Simulation summary

Compound & Functional & Remark & Barrier height ΦBn [eV] & Barrier height ΦBp [eV] \\
\hline
PdGa5 on AlGaAs2(110) & r2SCAN with HSE06 band edges & this method failed its lab check & 1.13 & 0.61 \\